First-principles data

LDA predicts that the (110) surface of AlSb (space group F-43m) (4.4 Å film) has a surface energy of 0.6 J/m2.
GGA-PBEsol predicts that the (110) surface of LiI (space group Fm-3m) (4.3 Å film) has a surface energy of 0.2 J/m2.
GGA-PBE gives the (110) TiNbCN surface (space group No. 123) (t_film = 8.8 Å) a surface energy of 1.3 J/m2.
SevenNet-0 (machine-learned potential) gives the (001) surface of tetragonal WSi2 (space group I4/mmm) (3.9 Å film) a surface energy of 1.5 J/m2.
SevenNet-0 (machine-learned potential) predicts that the (11-20) CdZnO2 surface (space group No. 160) (t_film = 5.0 Å) has a surface energy of 0.7 J/m2.
vdW-DF-cx gives the (001) HfTa2C3 surface (space group No. 139) (t_film = 6.7 Å) (remark: doubtful: it includes the strain energy of another functional's geometry) a surface energy of 2.1 J/m2.
GGA-PBEsol predicts that the (11-20) surface of In2AlSb2As (space group P3m1) (6.6 Å film) has a surface energy of 0.5 J/m2.
GGA-PBEsol gives the (100) matlockite PbFCl surface (t_film = 4.1 Å) a surface energy of 0.2 J/m2.
r2SCAN+D3(BJ) predicts that the (110) ZrPtSn surface (space group No. 216) (t_film = 11.3 Å) (remark: doubtful: it includes the strain energy of another functional's geometry) has a surface energy of 2.2 J/m2.
GGA-PBEsol gives the (010) surface of HfZrTiN3 (space group Imm2) (6.7 Å film) a surface energy of 1.6 J/m2.
GGA-PBEsol predicts that the (11-20) AlB2-type YB2 surface (space group No. 191) (t_film = 6.5 Å) has a surface energy of 2.3 J/m2.
GGA-PBEsol gives the (100) Re3Ir surface (space group No. 139) (t_film = 5.8 Å) a surface energy of 4.1 J/m2.
LDA predicts that the (100) surface of La2Ni2In (space group P4/mbm) (11.3 Å film) (remark: doubtful: it includes the strain energy of another functional's geometry) has a surface energy of 1.3 J/m2.
r2SCAN+D4 gives the (10-10) InAlAs2 surface (space group No. 164) (t_film = 13.3 Å) (remark: doubtful: it includes the strain energy of another functional's geometry) a surface energy of 0.7 J/m2.
MACE-MPA-0 (machine-learned potential) predicts that the (010) surface of W2MoSi6 (space group Fmmm) (3.9 Å film) has a surface energy of 2.2 J/m2.
PET-OMAD-S (machine-learned potential) predicts that the (100) Ba2Ni5Ge4 surface (space group No. 12) (t_film = 10.8 Å) has a surface energy of 1.0 J/m2.
CHGNet 0.3.0 (machine-learned potential) predicts that the (010) In3P2Sb surface (space group No. 44) (t_film = 12.9 Å) has a surface energy of 0.2 J/m2.
r²SCAN gives the (001) surface of AlAs (space group Pa-3) (13.9 Å film) a surface energy of 0.6 J/m2.
PET-OMat-S (machine-learned potential) predicts that the (010) surface of PdNiGe2 (space group P21/m) (3.6 Å film) has a surface energy of 0.9 J/m2.
GGA-PBE gives the (11-20) CdInAlO4 surface (space group No. 160) (t_film = 5.0 Å) a surface energy of 0.9 J/m2.
MACE-MPA-0 (machine-learned potential) predicts that the (010) surface of CdCrTe2 (space group R3m) (8.9 Å film) has a surface energy of 0.2 J/m2.
r²SCAN gives the (100) β-Ga2O3 surface (t_film = 6.0 Å) a surface energy of 0.6 J/m2.
GGA-PBE gives the (110) zinc blende AlP surface (t_film = 5.8 Å) a surface energy of 1.0 J/m2.
GGA-PBEsol predicts that the (001) MoGe2 surface (space group No. 62) (t_film = 12.8 Å) has a surface energy of 2.4 J/m2.